At the LDA level, AlC4Hf2Ti (Pmmm, #47) shows a density of states within about 0.2 eV of the Fermi energy of 0.323 states/eV per atom. According to PBE, ordered Sn0.25Si0.75 (Pmma, #51) (in the unit cell of GeSi3) has a density of states within about 0.2 eV of the Fermi energy of 0.124 states/eV per atom. At the PBE level, rock-salt aluminum arsenide (Fm-3m, #225) shows a density of states within about 0.2 eV of the Fermi energy of 0.418 states/eV per atom and a ⟨vF⟩ of 7.356 10⁵ m/s. According to PBE, ordered Ta0.5Nb0.5N (P4/mmm, #123) (remark: doubtful) has a density of states within about 0.2 eV of the Fermi energy of 0.468 states/eV per atom. According to PBEsol, FeHSe2 (Pnnm, #58) (ε_biax = +2.4% in the (001) plane, all other strains zero) (remark: doubtful) has a density of states within about 0.2 eV of the Fermi energy of 0.507 states/eV per atom and a spin polarisation near the Fermi level of -5.92 %. At the LDA (VWN) level, CoAl (R-3m) shows a density of states within about 0.2 eV of the Fermi energy of 1.004 states/eV per atom, a ⟨vF⟩ of 3.309 10⁵ m/s, a spin polarisation near the Fermi level of -2.70 % and a maximum spin magnetic moment on a single atom of 0.376 Bohr magnetons. At the LDA level, FeSe4Ta (P-6m2, #187) shows a density of states within about 0.2 eV of the Fermi energy of 0.712 states/eV per atom, a spin polarisation near the Fermi level of -17.06 % and a maximum spin magnetic moment on a single atom of 1.505 Bohr magnetons. At the AM05 level, AuCuCl2 (P4/mmm) (on the lattice of AgCuCl2) (remark: doubtful) shows a density of states within about 0.2 eV of the Fermi energy of 0.154 states/eV per atom.